DFT results

crystal	case	functional	remark	core-hole screening part of the oxygen 1s XPS peak shift from the mean position inside the defect-free amorphous ZrO2 layer [eV]
amorphous ZrO2 film on amorphous Al2O3	O atom (bonded to 3 Al at 1.80 to 1.85 Å; 4.0 Å from the defect's centre; 2.8 Å into the amorphous Al2O3 from the interface) at an O vacancy (charge +2; 0.5 Å into the amorphous Al2O3 from the interface) in a stack	PBEsol ΔSCF on HSE06 geometries	atoms' shifts narrowly missed their lab check; one small model of the interface; includes a wider rearrangement of the stack; includes this model's interface dipole	1.15